Simulation summary

compound & symmetry & theory & result \\
\hline
Rb$_{3}$Na(TeO$_{3}$)$_{2}$ & P$\bar{3}$m1 & DFT-r2SCAN & effective hole mass parallel to the ab plane 19 mₑ; hole effective mass along the c axis 14 mₑ \\
Na$_{2}$Rh$_{2}$SnO$_{6}$ & C2/m & DFT-r2SCAN & E_above_hull 12 meV per atom; cohesive energy 4.51 eV/atom; mass density 5.76 g/cm3; ΔE$_{f}$ with SOC -1.480 eV/atom \\